Task: estimate the r2SCAN on HSE06 geometries result for As on N's site next to Be on Ga's site in wurtzite GaN (P63mc) (charge 0, spin 1/2, about Cs symmetry, nucleus: Ga with 4 N at 1.94 to 1.95 Å, 4.77 Å from the atom with the most spin, mean of 2 alike) (remark: the isotropic part lacks core polarization; in a test radical the isotropic part was over 25% off the all-electron value).
Answer: A_iso(⁶⁹Ga) 27.5 MHz and Ga-69 dipolar hyperfine constant A_dip (A∥ = A_iso + 2A_dip) 5.47 MHz